Calculated properties

Q: What does r²SCAN with HSE06 band edges give for Tb on W's site in Tb3WO6(BO3) in P63?
A: The unpaired electrons outside 4f shells (charge +1) is 0.00, the unpaired electrons outside 4f shells (charge 0) is 1, the unpaired electrons outside 4f shells (charge -1) is 0.00, the unpaired electrons outside 4f shells (charge -2) is 1 and the unpaired electrons outside 4f shells (charge -3) is 0.00.

Q: What does r2SCAN give for the (110) surface of TiMnSi2 in Pbam (ending in 2 Si over 2 Ti)?
A: The work function is 4.16 eV.

Q: What does HSE06 give for I on Se's site in GaSe in P-6m2 (site 2g at 0 0 0.35)?
A: The transition level above valence band (+1/0) is 1.39 eV, the transition level below conduction band (+1/0) is 0.45 eV, the transition level above valence band (0/-1) is 1.45 eV and the transition level below conduction band (0/-1) is 0.39 eV.

Task: estimate the r2SCAN result for the (001) facet of AgHf₂ in I4/mmm, no. 139 (top layer Ag, then Hf and, on the other side, top layer Hf, then Hf).
Answer: mean surface energy 1.50 J/m² and mean tensile surface stress averaged over directions 1.7 N/m

Task: estimate the r²SCAN with HSE06 band edges result for PtDySb in F-43m, no. 216.
Answer: p type limit above valence band -1.41 eV and n type limit below conduction band -0.58 eV

Task: estimate the r²SCAN+rVV10 result for Gd₂SiCl₂ in P-3m1, no. 164.
Answer: energy above hull 10 meV/atom, cohesive energy 5.01 eV/atom and density 5.15 g/cm³

Q: What does HSE06 give for the (20-1) facet of Mg₂CaF₆ in C2/m, no. 12 (top layer F, then Mg, from the bulk band edges)?
A: The electron affinity is 0.94 eV.

Q: What does r²SCAN+rVV10 give for the (010) facet of LaI₃ (lanthanum iodide) in Cmcm, no. 63 (top layer I, then 2 I, from the bulk band edges)?
A: The electron affinity is 4.01 eV.